DFT results

When an O atom (neighbours Ga at 1.84 Å (which has 4 O), Ga at 1.84 Å (3 O), Ga at 1.95 Å (6 O); 2.94 Å from the defect) at an O vacancy with one H 3.7 Å away (charge 0; as H on metal; the missing O was bonded to 3 Ga; the metals nearest to the vacant site are Ga at 1.5 Å, Zn at 2.1 Å, Ga at 2.6 Å, Ga at 3.1 Å and In at 4.0 Å) in amorphous In-Ga-Zn oxide (In:Ga:Zn = 1:4:1) is calculated with LAK on r2SCAN geometries (remark: a learned potential made the glass; this form is never the stable one in HSE06), the s contribution to the local spin moment in the PAW sphere is 0.006 electrons and the p-orbital spin population in the atom's PAW sphere is 0.073 electrons. When an O atom (neighbours Ga at 1.86 Å (which has 4 O), In at 2.11 Å (3 O), In at 2.22 Å (5 O); 4.03 Å from the defect) at an O vacancy holding one H (charge 0; as H on metal; the missing O was bonded to 2 In and 1 Ga; nearest metals In at 2.0 Å, In at 2.1 Å, Ga at 2.2 Å, Ga at 3.4 Å and In at 3.5 Å) in amorphous InGaZnO4 (cooled at 270 K/ps) is calculated with r²SCAN (remark: a learned potential made the glass; the structure isn't a minimum in HSE06; this form is never the stable one in HSE06), the s contribution to the local spin moment in the PAW sphere is 0.004 electrons and the p-orbital spin population in the atom's PAW sphere is 0.047 electrons. When a Ga atom (neighbours O at 1.86, 1.88, 1.89 and 1.92 Å; nearest metal Ga at 2.99 Å; 3.99 Å from the defect) at an O vacancy with one H 3.0 Å away (charge 0; as H on metal; the missing O was bonded to 3 Ga; the metals nearest to the vacant site are Ga at 1.2 Å, Ga at 1.8 Å, Ga at 2.5 Å, Ga at 3.1 Å and Ga at 3.2 Å) in Ga₂O₃ in the amorphous state is calculated with HSE06 on r2SCAN geometries (remark: a learned potential made the glass; this form is never the stable one in HSE06), the s contribution to the local spin moment in the PAW sphere is 0.002 electrons, the p-orbital spin population in the atom's PAW sphere is 0.002 electrons and the d-orbital spin population in the atom's PAW sphere is 0.001 electrons. We ran r²SCAN on an In atom (neighbours O at 2.06, 2.06, 2.14, 2.25 and 2.26 Å; nearest metal Ga at 2.89 Å; 2.01 Å from the defect) at an O vacancy with one H 3.4 Å away (charge 0; as H on metal; the missing O was bonded to 2 In and 2 Ga; the metals nearest to the vacant site are Ga at 1.9 Å, In at 2.0 Å, Zn at 2.2 Å, Ga at 2.9 Å and Zn at 3.7 Å) in amorphous multicomponent oxide with In, Ga and Zn cations in a mole ratio of 3:2:1 (remark: a learned potential made the glass; this form is never the stable one in HSE06) and found that its s contribution to the local spin moment in the PAW sphere is 0.012 electrons, its p-orbital spin population in the atom's PAW sphere is 0.012 electrons and its d-orbital spin population in the atom's PAW sphere is 0.009 electrons. When a Ga atom (neighbours O at 1.85, 1.94, 1.97, 1.99 and 2.04 Å; nearest metal Ga at 2.84 Å; 4.25 Å from the defect) at an O vacancy with one H 3.6 Å away (charge 0; as H on metal; the missing O was bonded to 3 In and 1 Ga; the metals nearest to the vacant site are Zn at 1.7 Å, Ga at 1.8 Å, In at 2.5 Å, Zn at 2.9 Å and Zn at 3.5 Å) in amorphous multicomponent oxide with In, Ga and Zn cations in a mole ratio of 3:1:2 is calculated with r²SCAN (remark: a learned potential made the glass; this form is never the stable one in HSE06), the s contribution to the local spin moment in the PAW sphere is 0.003 electrons, the p-orbital spin population in the atom's PAW sphere is 0.002 electrons and the d-orbital spin population in the atom's PAW sphere is 0.000 electrons. When a Ga atom (neighbours O at 1.83, 1.90, 1.93 and 2.01 Å; nearest metal Ga at 2.88 Å; 1.76 Å from the defect) at an O vacancy (charge +1; the missing O was bonded to 2 Ga and 1 Zn; nearest metals Ga at 1.7 Å, Ga at 1.8 Å, Zn at 2.1 Å, Zn at 3.1 Å and Ga at 3.3 Å) in amorphous Ga-Zn mixed oxide with a molar Ga-to-Zn ratio of 2:1 is calculated with r²SCAN (remark: a learned potential made the glass; this form is never the stable one in HSE06), the s contribution to the local spin moment in the PAW sphere is 0.025 electrons, the p-orbital spin population in the atom's PAW sphere is 0.033 electrons and the d-orbital spin population in the atom's PAW sphere is 0.011 electrons. When an In atom (neighbours O at 2.13, 2.15, 2.17, 2.23, 2.32 and 2.36 Å; nearest metal Zn at 3.15 Å; 5.19 Å from the defect) at an O vacancy with one H 2.7 Å away (charge 0; as H on metal; the missing O was bonded to 1 In and 2 Zn; the metals nearest to the vacant site are In at 1.7 Å, Zn at 2.2 Å, Zn at 2.5 Å, Zn at 2.6 Å and Zn at 3.1 Å) in amorphous In-Zn mixed oxide with a molar In-to-Zn ratio of 1:5 is calculated with r²SCAN (remark: a learned potential made the glass; this form is never the stable one in HSE06), the s contribution to the local spin moment in the PAW sphere is -0.001 electrons, the p-orbital spin population in the atom's PAW sphere is 0.000 electrons and the d-orbital spin population in the atom's PAW sphere is 0.001 electrons. When an H atom (neighbours Ga at 1.62 Å (which has 3 O), Zn at 1.82 Å (3 O); nearest O at 2.81 and 2.84 Å) at an O vacancy holding one H (charge 0; as H on metal; the missing O was bonded to 1 Ga and 3 Zn; nearest metals Ga at 1.7 Å, Zn at 2.0 Å, Zn at 2.8 Å, Zn at 3.1 Å and Ga at 3.5 Å) in amorphous Ga-Zn oxide (Ga:Zn = 1:2) is calculated with HSE06 on r2SCAN geometries (remark: a learned potential made the glass; the structure isn't a minimum in HSE06; it may ionize in a larger cell; this form is never the stable one in HSE06), the s contribution to the local spin moment in the PAW sphere is 0.001 electrons. We ran LAK on r2SCAN geometries on a Zn atom (neighbours O at 1.94, 1.95 and 1.96 Å; nearest metal Zn at 2.51 Å; 2.25 Å from the defect) with the most spin in its sphere at an O vacancy holding one H (charge 0; as H on metal; the missing O was bonded to 5 Zn; nearest metals Zn at 2.0 Å, Zn at 2.2 Å, Zn at 2.2 Å, Zn at 2.4 Å and Zn at 2.5 Å) in amorphous Ga-Zn mixed oxide with a molar Ga-to-Zn ratio of 1:5 (remark: a learned potential made the glass; it may ionize in a larger cell; this form is never the stable one in HSE06) and found that its s contribution to the local spin moment in the PAW sphere is 0.075 electrons, its p-orbital spin population in the atom's PAW sphere is 0.063 electrons and its d-orbital spin population in the atom's PAW sphere is 0.005 electrons. We ran r²SCAN on an In atom (neighbours O at 2.10, 2.19, 2.20, 2.21 and 2.28 Å; H at 2.01 Å; nearest metal Zn at 3.17 Å; 2.01 Å from the defect) at an O vacancy holding one H (charge 0; as H on metal; the missing O was bonded to 3 In and 1 Zn; nearest metals In at 2.0 Å, In at 2.1 Å, In at 2.4 Å, Zn at 2.5 Å and Zn at 3.5 Å) in amorphous multicomponent oxide with In, Ga and Zn cations in a mole ratio of 2:1:1 (remark: a learned potential made the glass; it may ionize in a larger cell; this form is never the stable one in HSE06) and found that its s contribution to the local spin moment in the PAW sphere is 0.021 electrons, its p-orbital spin population in the atom's PAW sphere is 0.018 electrons and its d-orbital spin population in the atom's PAW sphere is 0.008 electrons. When an In atom (neighbours O at 2.11, 2.13, 2.19 and 2.23 Å; nearest metal Ga at 3.12 Å; 2.22 Å from the defect) with the most spin in its sphere at an O vacancy with one H 3.1 Å away (charge 0; as H on metal; the missing O was bonded to 1 In, 1 Ga and 2 Zn; the metals nearest to the vacant site are Zn at 1.9 Å, In at 2.2 Å, In at 2.4 Å, Ga at 2.7 Å and Ga at 3.4 Å) in amorphous In-Ga-Zn oxide (In:Ga:Zn = 4:2:3) is calculated with r²SCAN (remark: a learned potential made the glass; it may ionize in a larger cell; this form is never the stable one in HSE06), the s contribution to the local spin moment in the PAW sphere is 0.101 electrons, the p-orbital spin population in the atom's PAW sphere is 0.058 electrons and the d-orbital spin population in the atom's PAW sphere is 0.006 electrons. We ran LAK on r2SCAN geometries on an In atom (neighbours O at 2.06, 2.07, 2.12, 2.28 and 2.51 Å; nearest metal Ga at 2.90 Å; 4.53 Å from the defect) at an O vacancy with one H 2.9 Å away (charge 0; as H on metal; the missing O was bonded to 3 In; the metals nearest to the vacant site are In at 2.1 Å, In at 2.5 Å, In at 2.6 Å, Ga at 2.7 Å and Ga at 3.1 Å) in amorphous In-Ga-Zn oxide (In:Ga:Zn = 2:1:3) (remark: a learned potential made the glass; the structure isn't a minimum in HSE06; it may ionize in a larger cell; this form is never the stable one in HSE06) and found that its s contribution to the local spin moment in the PAW sphere is 0.002 electrons, its p-orbital spin population in the atom's PAW sphere is 0.000 electrons and its d-orbital spin population in the atom's PAW sphere is 0.000 electrons. We ran r²SCAN on an O atom (neighbours In at 2.12 Å (which has 5 O), In at 2.13 Å (5 O), In at 2.27 Å (4 O); 4.45 Å from the defect) at an O vacancy holding one H (charge 0; as H on metal; the missing O was bonded to 1 In and 3 Zn; nearest metals Zn at 1.8 Å, Zn at 2.3 Å, Zn at 2.3 Å, In at 3.1 Å and Zn at 3.6 Å) in amorphous multicomponent oxide with In, Ga and Zn cations in a mole ratio of 2:1:2 (remark: a learned potential made the glass; this form is never the stable one in HSE06) and found that its s contribution to the local spin moment in the PAW sphere is 0.007 electrons and its p-orbital spin population in the atom's PAW sphere is 0.067 electrons. When an In atom (neighbours O at 2.09, 2.10, 2.12 and 2.14 Å; nearest metal Ga at 3.00 Å; 2.56 Å from the defect) at an O vacancy with one H 3.9 Å away (charge 0; as H on metal; the missing O was bonded to 1 In and 2 Ga; the metals nearest to the vacant site are Ga at 1.4 Å, In at 2.2 Å, In at 2.5 Å, In at 2.6 Å and In at 3.6 Å) in amorphous In-Ga mixed oxide with a molar In-to-Ga ratio of 3:1 is calculated with r²SCAN (remark: a learned potential made the glass; this form is never the stable one in HSE06), the s contribution to the local spin moment in the PAW sphere is 0.009 electrons, the p-orbital spin population in the atom's PAW sphere is 0.012 electrons and the d-orbital spin population in the atom's PAW sphere is 0.007 electrons. We ran r²SCAN on an In atom (neighbours O at 2.12, 2.18, 2.19, 2.26, 2.31 and 2.46 Å; nearest metal In at 3.40 Å; 4.68 Å from the defect) at an O vacancy with one H 2.6 Å away (charge 0; as H on metal; the missing O was bonded to 3 In; the metals nearest to the vacant site are In at 2.0 Å, In at 2.1 Å, In at 2.3 Å, Zn at 3.3 Å and Zn at 3.3 Å) in amorphous In-Zn oxide (In:Zn = 5:1) (remark: a learned potential made the glass; it may ionize in a larger cell; this form is never the stable one in HSE06) and found that its s contribution to the local spin moment in the PAW sphere is 0.003 electrons, its p-orbital spin population in the atom's PAW sphere is 0.001 electrons and its d-orbital spin population in the atom's PAW sphere is 0.000 electrons. We ran r²SCAN on an In atom (neighbours O at 2.06, 2.08, 2.15, 2.24, 2.40 and 2.56 Å; nearest metal Ga at 3.06 Å; 5.25 Å from the defect) at an O vacancy holding one H (charge 0; as H on metal; the missing O was bonded to 3 In and 1 Ga; nearest metals Ga at 2.1 Å, In at 2.5 Å, In at 2.7 Å, In at 3.2 Å and In at 3.2 Å) in amorphous In-Ga mixed oxide with a molar In-to-Ga ratio of 1:1 (remark: a learned potential made the glass; this form is never the stable one in HSE06) and found that its s contribution to the local spin moment in the PAW sphere is 0.001 electrons, its p-orbital spin population in the atom's PAW sphere is 0.002 electrons and its d-orbital spin population in the atom's PAW sphere is 0.001 electrons. When an H atom (neighbours Ga at 1.63 Å (which has 3 O), Ga at 2.03 Å (3 O); nearest O at 2.85 and 2.93 Å) at an O vacancy holding one H (charge 0; as H on metal; the missing O was bonded to 3 Ga; nearest metals Ga at 1.9 Å, Ga at 2.0 Å, Ga at 2.4 Å, Zn at 2.9 Å and Zn at 3.4 Å) in amorphous Ga-Zn mixed oxide with a molar Ga-to-Zn ratio of 1:1 is calculated with LAK on r2SCAN geometries (remark: a learned potential made the glass; it may ionize in a larger cell; this form is never the stable one in HSE06), the s contribution to the local spin moment in the PAW sphere is -0.014 electrons. We ran LAK on r2SCAN geometries on an H atom (neighbours Ga at 1.62 Å (which has 3 O), In at 2.13 Å (3 O); nearest O at 2.74 and 2.82 Å) at an O vacancy holding one H (charge 0; as H on metal; the missing O was bonded to 1 In, 1 Ga and 1 Zn; nearest metals Ga at 2.0 Å, In at 2.1 Å, Zn at 2.5 Å, Zn at 3.3 Å and Zn at 3.7 Å) in amorphous multicomponent oxide with In, Ga and Zn cations in a mole ratio of 5:1:6 (remark: a learned potential made the glass; it may ionize in a larger cell; this form is never the stable one in HSE06) and found that its s contribution to the local spin moment in the PAW sphere is 0.023 electrons. When an In atom (neighbours O at 2.09, 2.12, 2.12, 2.18 and 2.47 Å; nearest metal Ga at 3.00 Å; 5.31 Å from the defect) at an O vacancy holding one H (charge 0; as H on metal; the missing O was bonded to 1 In and 2 Ga; nearest metals Ga at 1.7 Å, In at 2.2 Å, Ga at 2.4 Å, Ga at 3.4 Å and Ga at 3.8 Å) in amorphous In-Ga-Zn oxide (In:Ga:Zn = 2:3:1) is calculated with HSE06 on r2SCAN geometries (remark: a learned potential made the glass; this form is never the stable one in HSE06), the s contribution to the local spin moment in the PAW sphere is 0.032 electrons, the p-orbital spin population in the atom's PAW sphere is 0.028 electrons and the d-orbital spin population in the atom's PAW sphere is 0.015 electrons. We ran r²SCAN on an H atom (neighbours Zn at 1.67 Å (which has 3 O), In at 2.14 Å (5 O); nearest O at 2.39 and 2.71 Å) at an O vacancy with one H 2.0 Å away (charge 0; as H on metal; the missing O was bonded to 3 In and 1 Zn; the metals nearest to the vacant site are In at 1.9 Å, Ga at 1.9 Å, In at 2.5 Å, In at 3.0 Å and Zn at 3.0 Å) in amorphous multicomponent oxide with In, Ga and Zn cations in a mole ratio of 4:1:1 (remark: a learned potential made the glass; the structure isn't a minimum in HSE06; it may ionize in a larger cell; this form is never the stable one in HSE06) and found that its s contribution to the local spin moment in the PAW sphere is 0.025 electrons. We ran r²SCAN on an O atom (neighbours Ga at 1.84 Å (which has 4 O), Ga at 1.86 Å (3 O), Zn at 2.00 Å (4 O); 2.42 Å from the defect) at an O vacancy holding one H (charge 0; as H on metal; the missing O was bonded to 2 Ga and 1 Zn; nearest metals Ga at 1.8 Å, Zn at 2.0 Å, Ga at 2.2 Å, Ga at 2.6 Å and Ga at 2.8 Å) in amorphous Ga-Zn mixed oxide with a molar Ga-to-Zn ratio of 5:1 (remark: a learned potential made the glass; it may ionize in a larger cell; this form is never the stable one in HSE06) and found that its s contribution to the local spin moment in the PAW sphere is 0.005 electrons and its p-orbital spin population in the atom's PAW sphere is 0.045 electrons. When an In atom (neighbours O at 2.08, 2.12, 2.16 and 2.19 Å; nearest metal Zn at 3.30 Å; 2.06 Å from the defect) at an O vacancy with one H 4.3 Å away (charge 0; as H on metal; the missing O was bonded to 2 In and 2 Zn; the metals nearest to the vacant site are Zn at 1.9 Å, In at 2.1 Å, Zn at 2.2 Å, Zn at 2.6 Å and Zn at 3.2 Å) in amorphous In-Ga-Zn oxide (In:Ga:Zn = 1:1:2) is calculated with LAK on r2SCAN geometries (remark: a learned potential made the glass; it may ionize in a larger cell; this form is never the stable one in HSE06), the s contribution to the local spin moment in the PAW sphere is 0.042 electrons, the p-orbital spin population in the atom's PAW sphere is 0.022 electrons and the d-orbital spin population in the atom's PAW sphere is 0.005 electrons. We ran LAK on r2SCAN geometries on a Ga atom (neighbours O at 1.86, 1.89 and 1.92 Å; nearest metal Ga at 3.03 Å; 1.66 Å from the defect) with the most spin in its sphere at an O vacancy with one H 3.7 Å away (charge 0; as H on metal; the missing O was bonded to 3 Ga; the metals nearest to the vacant site are Ga at 1.7 Å, In at 2.2 Å, In at 2.3 Å, In at 3.0 Å and Ga at 3.4 Å) in amorphous In-Ga mixed oxide with a molar In-to-Ga ratio of 1:2 (remark: a learned potential made the glass; this form is never the stable one in HSE06) and found that its s contribution to the local spin moment in the PAW sphere is 0.104 electrons, its p-orbital spin population in the atom's PAW sphere is 0.096 electrons and its d-orbital spin population in the atom's PAW sphere is 0.005 electrons. We ran r²SCAN on an In atom (neighbours O at 2.12, 2.13, 2.20, 2.29, 2.31 and 2.46 Å; nearest metal Ga at 3.15 Å; 2.14 Å from the defect) at an O vacancy (charge +1; the missing O was bonded to 2 In and 1 Ga; nearest metals Ga at 1.8 Å, In at 2.1 Å, In at 2.3 Å, In at 3.2 Å and Ga at 3.3 Å) in amorphous In-Ga oxide (In:Ga = 2:1) (remark: a learned potential made the glass; the structure isn't a minimum in HSE06; it may ionize in a larger cell; this form is never the stable one in HSE06) and found that its s contribution to the local spin moment in the PAW sphere is 0.023 electrons, its p-orbital spin population in the atom's PAW sphere is 0.015 electrons and its d-orbital spin population in the atom's PAW sphere is 0.004 electrons.